Calculated properties

[RPBE-D3//r2SCAN+rVV10] atomic N adsorbed on hydroxylated monoclinic ZrO2(-111), with 2.3 terminal OH, 2.3 bridging OH and 2.3 H2O per nm², coverage 0.75 per nm², reacted: NOH2 (with H2O from the surface, on Zr) (remark: not checked against measurements; other products may be lower): energy change on reactive adsorption of the gas-phase molecule (negative if exothermic) = -2.15 eV
[HSE06 on r2SCAN+rVV10 geometries] Pca2₁ HfO2 with 3.12% Be on cation sites, compensated by vacancies on 1.56% of O sites, coherent with the (001) plane of the polar phase at +2% biaxial strain, in its own most stable orientation, one SQS supercell (Hf31BeO63) (remark: not checked against measurements): calculated band gap (counting any defect levels) = 5.49 eV
[GGA-PBEsol] Co (Fm-3m), Be on Co's site (remark: the same calculation in RPBE missed its lab check): principal value of the isotropic elastic dipole tensor, P (positive = expansive) = -4.0 eV
[HSE06 on r2SCAN+rVV10 geometries] a parallel bilayer of CdI2-type ZnBr2 on SnSe2 in AbC BcA stacking, sites lettered from the bottom, anions in capitals, strained to a common lattice (remark: not checked against measurements): calculated band gap = 1.41 eV
[r2SCAN meta-GGA] amorphous oxide of In and Zn in the atomic ratio 2:1, In atom (bonded to 6 O; 3.93 Å from the defect) at an O vacancy (charge +2; the missing O was bonded to 4 In; nearest metals In at 2.4 Å, In at 2.4 Å, In at 2.7 Å, In at 2.9 Å and Zn at 3.6 Å) (remark: not checked against measurements; a learned potential made the glass; without the cell's charged background, about 0.2 eV higher per unit of positive charge; with the core hole its sign may differ): initial-state In 1s core-level shift (CLS) from the mean In binding energy in the defect-free film = 0.35 eV, defect-induced initial-state shift in the In 1s binding energy of the same atom = 0.00 eV
[HSE06 hybrid DFT] SiO2 on Si0.75Ge0.25(110) coherently strained to Si, Si dangling bond (backed by three Si, a centre of the Pb family) with B in place of the Si near the interface, d_int = 0.8 Å (in Si0.75Ge0.25, from interface #2) (remark: one site in one model; shallow levels aren't counted): defect charge q stable over the whole Si0.75Ge0.25 bandgap = 0.00 e
[HSE06 + one-dimensional multiphonon theory] diamond cubic Si, Pt_Si–Bi_Si complex, total magnetic moment 1 μB for q = 0 and 0 μB for q = -1, metastable configuration at q = -1 (remark: the spin is unsure; from an extrapolated curve; other routes probably dominate; such values missed their lab check badly, and real capture can be far faster): direct multiphonon-emission cross section for conduction-band electron capture at 300 K, q = 0 = 8.1e-17 cm², direct multiphonon-emission cross section for conduction-band electron capture at 150 K, q = 0 = 1.2e-17 cm², direct multiphonon-emission cross section for conduction-band electron capture at 450 K, q = 0 = 2.2e-16 cm², nonradiative electron capture coefficient at 300 K, direct multiphonon emission, for a center initially in charge state 0 = 1.7e-09 cm³/s, local Arrhenius activation energy of the electron-capture cross-section σn at about 300 K, trap charge 0 before capture = 0.07 eV
[DD-RSH-CAM] ordered Ga0.75Al0.25P (P-43m), Ba_Al, alloy with an ordered atomic arrangement (remark: this charge state isn't settled): nearest-neighbor Ba-P distance (charge state +2) = 2.93 Å, off-centre displacement of the Ba atom at charge +2 = 1.01 Å